According to RPBE on rescaled r2SCAN geometries, an isolated 1.81 nm thick (110) slab of molybdenum silicide (MoSi₂) [I4/mmm, no. 139] (slab of 8 atomic layers, ordered N adlayer (5.6 atoms/nm²) on the top surface, 300 K, transport along [11̄1̄]) (remark: not checked against measurements) has a ballistic Landauer conductance per unit width at μ − E_F = -0.2 eV of 4.03 G₀/nm, a ballistic Landauer conductance per unit width at μ − E_F = -0.1 eV of 4.18 G₀/nm, a ballistic Landauer conductance per unit width at μ − E_F = +0.1 eV of 5.38 G₀/nm and a ballistic Landauer conductance per unit width at μ − E_F = +0.2 eV of 5.45 G₀/nm.

According to ωB97X-D3(BJ), the protonolysis reaction IrCl₃(g) + CH₃OH(g) → Ir(CH₃O)Cl₂(g) + HCl(g) has a r(H–Cl) for the bond formed in the second product of 1.28 Å and a MBO of the newly formed H–Cl bond in product 2 of 0.99.

According to ωB97X-D3(BJ), gaseous (CH2SiH2)2⁺ (doublet, cation of: 1,3-disilacyclobutane) has a R_C–H of 1.089 Å, a minimum C-Si bond length of 1.856 Å, a longest C–Si bond distance of 2.035 Å and a R_Si–H of 1.473 Å.

At the LAK on r2SCAN geometries level, an In atom (bonded to 5 O; to 6 O without the defect; 2.85 Å from the defect) at interstitial H (charge +1; as a hydroxyl; nearest metals Zn at 2.4 Å, Ga at 2.5 Å, In at 2.6 Å, In at 2.9 Å and Ga at 3.0 Å) in In-Ga-Zn oxide (amorphous, 3:2:1 metal atomic ratio) (remark: such values missed their lab check, which had only other elements; a learned potential made the glass) shows a ¹¹⁵In quadrupole coupling C_Q (eQV_zz/h) of 189 MHz.

At the r2SCAN+rVV10 level, the reaction Si-O + H2S → Si-SH + H-O of one molecule with one Si-O bond in low-k organosilicate glass (SiCOH) with a 2:3 CH3:Si ratio (Si₂₇C₁₈O₄₅H₅₄ supercell) (lowest among the bonds of this kind examined) (remark: this method missed its lab check on reaction energies; the glass is a bond-switching model) shows a Δ_rE relative to the infinitely separated molecule and glass, negative if exoergic of 0.15 eV.

At the r2SCAN+rVV10 level, a C atom (bonded to 2 H, C and Si) of intact adsorbed Si(nPr)(OMe)3 on adsorbate-free Cu(111) (areal coverage of 0.67 per square nanometer) shows a d(C–H) of 1.10 Å, a bond length d(C-C) of 1.54 Å, a d(C–Si) of 1.84 Å and a perpendicular height above the outermost heavy atom of the adsorbate-free substrate of 4.3 Å.

At the PBEsol (partly with r2SCAN force constants) + T-matrix and Boltzmann transport level, substitutional Mn on the Mg site in rock-salt MgO (charge q = 0, 2S = 5, n_def = 1×10²⁰ cm⁻³) (remark: the same calculation in r2SCAN missed its lab check; leaves out scattering by the defect's spin or reorientation) shows an average inverse relaxation time for phonon-defect scattering at 2 THz (mass term only) of 0.19 ns⁻¹, an average inverse relaxation time for phonon-defect scattering at 3 THz (mass term only) of 1.3 ns⁻¹, an average inverse relaxation time for phonon-defect scattering at 4 THz (mass term only) of 6.5 ns⁻¹, an average inverse relaxation time for phonon-defect scattering at 6 THz (mass term only) of 120 ns⁻¹, an average inverse relaxation time for phonon-defect scattering at 8 THz (mass term only) of 36 ns⁻¹ and an average inverse relaxation time for phonon-defect scattering at 12 THz (mass term only) of 17 ns⁻¹.

At the scalar-relativistic MP2 level, an isolated neutral K–Sb atom pair (spin-polarized (unrestricted), lowest state found) (remark: unlike r2SCAN's) shows an excess of α over β electrons at an interatomic distance of 0.25 Å of 2.

At the ωB97M-V without VV10//ωB97X-D3(BJ) level, gaseous HfI2 (name: hafnium diiodide) (remark: spin-contaminated) shows a dipole moment of 0.00 D.

According to hybrid DFT (HSE06), an As dangling bond (backed by one Al, one Ga and one In) with added F near the interface of Al2O3 on As-terminated In0.5Ga0.5As(001) (1.1 Å beneath the top (001) surface of In₀.₅Ga₀.₅As, As-terminated, in contact with Al₂O₃, interface 1) (remark: one site in one model; shallow levels aren't counted; a lower structure may be missing; the passivant doesn't stay bonded at the defect; the defect moves or rebonds away from this site) has a thermodynamically stable charge state for all Fermi levels in the In₀.₅Ga₀.₅As gap of 0.00 e.

According to DFT-LDA, vacancy-compensated Mg-doped Pca2₁ Hf₀.₅Zr₀.₅O₂, Mg on 3.12% of cation sites and vacancies on 1.56% of O sites ((111)-oriented film at -1% biaxial strain, single Zr₁₆Hf₁₅MgO₆₃ special quasirandom structure) (remark: not checked against measurements) has a cell parameter a of 5.166 Å, a unit-cell parameter b of 4.987 Å and a unit-cell parameter c of 5.008 Å.

According to RPBE, F solute at the Σ11 (113)/[11̄0] symmetrical tilt grain boundary of bcc Mo (one solute per 0.99 nm² of boundary area) (remark: only its sign in r2SCAN was checked against measurements) has a Rice-Wang embrittlement energy per solute atom, signed negative for embrittlers and positive for cohesion enhancers, solute at its lowest-energy site on either fracture surface of -3.37 eV.